DFT results

PBEsol ΔSCF on r2SCAN+rVV10 geometries run on bare Ru(0001), Cl atom (bonded to Si, and to Ru of the surface; one of 3 alike) of intact adsorbed SiCl4, coverage 0.99 per nm² (remark: its lab check passed, but had no case like this; at best metastable, as a reacted form is lower) finished: core-level Cl 2p3/2 binding energy (from the Fermi level, calibrated to one measured line) = 200.53 eV